Within isotropic Eliashberg theory in r2SCAN, Sm3Ir3Zn (Cmcm) is found to have a Tc (iso. Eliashberg, r2SCAN) of 2.6 K.